Calculated properties

compound; system; theory; remark; shortest Al–N bond length [Å]; longest Al–N bond length [Å]; length of the Al-N bond to the adsorbed species [Å]
bare AlN (10-10) substrate; "surface Al atom (bonded to 3 N, and to N of the adsorbate; level with the adsorbate-free surface's top heavy atom) beside reacted SiMe3(NHSiMe3) (split into C5H16NSi2 (on Al and N) and CH3 (on Al)), adsorbed at an areal density of 0.59/nm²"; r²SCAN+rVV10; other products may be lower; 1.79; 1.90; 1.99